We ran HSE06 on SnIr2U2 (space group P4/mbm, tetragonal) and found that its calculated band gap Eg is 0.00 eV.

When CTe2 (space group P42/mnm, tetragonal) (at 3 GPa) is calculated with HSE12+SOC, the calculated band gap Eg is 0.62 eV.